{"formula": "MgHg2S3", "sg": "#36", "xc": "TPSS", "volume [Å³/atom]": 25.6}
{"formula": "Co4Pd3Pt2Ni4", "sg": "Cm", "xc": "EAM (force field)", "volume [Å³/atom]": 12.5}
{"formula": "LuSc2CuO6", "sg": "P-1", "xc": "MACE-MPA-0+D3(BJ) (machine-learned potential)", "volume [Å³/atom]": 11.3}
{"formula": "TaMnNiRh5", "sg": "#47", "xc": "DFT-r2SCAN", "volume [Å³/atom]": 13.8}